DFT results

## ordered HfTa<sub>1.5</sub>Nb<sub>1.5</sub>C<sub>4</sub> in C2/m
DFT (PBEsol) results
density of states within about 0.4 eV of the Fermi energy: 0.320 states/eV per atom
Hill-averaged shear modulus G<sub>H</sub>: 217.9 GPa
Hill-averaged Young's modulus: 530.2 GPa
ν (Hill average): 0.217

## Y6GaTe5 in C2/m
DFT (PBEsol) results
atomic volume: 27.8 Å³/atom

## MgPd2Ag in P4/mmm, Au substituting for Pd, 1 in 16
r2SCAN meta-GGA results
substitution energy E<sub>sub</sub>: -0.09 eV

## CaSn4Se6 in Cmm2, (100) surface, 8.7 Å film
DFT (PBEsol) results
electron work function: 4.86 eV

## MgCdZn2S4 in I-42m, Hg substituting for Zn, 1 in 8
r2SCAN meta-GGA results
theoretical maximum gap around the Fermi energy: 2.316 eV
theoretical energy separation between the highest filled and lowest empty states: 2.316 eV

## double perovskite Ca<sub>2</sub>FeOsO<sub>6</sub> (0 1 0) in P2<sub>1</sub>/c, 11.0 Å thick layer
HSE06 hybrid DFT results
remark: doubtful
VBM depth below vacuum: 5.91 eV

## LuCuCoP<sub>2</sub> (1 0 0) in I-4m2, 5.6 Å thick layer
DFT (PBEsol) results
electron work function: 4.35 eV

## Sc<sub>2</sub>ZrN<sub>2</sub> in R-3m, substitutional indium on the scandium site, on 1 of 14 sublattice sites
r2SCAN meta-GGA results
density of states within about 0.4 eV of the Fermi energy: 0.495 states/eV per atom

## Zr<sub>2</sub>Pd<sub>2</sub>AlSb in I-42d
DFT (PBEsol) results
elastic tensor component C<sub>13</sub>: 97.77 GPa
elastic tensor component C<sub>33</sub>: 195.1 GPa
elastic tensor component C<sub>44</sub>: 66.80 GPa
ν (Hill average): 0.304
longitudinal sound velocity v<sub>l</sub> (polycrystalline): 5.309 km/s
polycrystalline transverse sound velocity: 2.818 km/s

## ZnWS<sub>4</sub> in C2/c
rev-vdW-DF2 results
theoretical energy band gap: 0.00 eV

## GaAlBAs<sub>3</sub> in Cm
DFT (PBEsol) results
ΔH<sub>f</sub>: -0.15 eV atom⁻¹

## Ti3Ir2Ge3 in P-62m
optB88-vdW results
remark: doubtful: it includes the strain energy of another functional's geometry
ΔH<sub>f</sub>: -0.56 eV atom⁻¹

## CaCu<sub>2</sub>As<sub>2</sub> (1 0 0) in P4/nmm, 4.1 Å thick layer
r2SCAN+SOC results
remark: doubtful: it includes the strain energy of another functional's geometry
surface energy γ: 0.68 J m-2

## Cd<sub>5</sub>ZnTe<sub>6</sub> in Pm, neutral hydrogen interstitial defect, 24-atom cell, chemical potentials of the pure elements
HSE06 hybrid DFT results
remark: doubtful: it includes the strain energy of another functional's geometry
formation energy: 2.06 eV

## LiRhS<sub>2</sub> in P-3m1
MACE-MPA-0 (machine-learned potential) results
remark: without LO-TO splitting
highest-frequency Γ mode without LO–TO splitting: 301 cm-1

## Ta2MnRu in P4/mmm, (110) surface, 4.3 Å film
LDA (VWN) results
remark: doubtful: it includes the strain energy of another functional's geometry
surface energy γ: 2.75 J m-2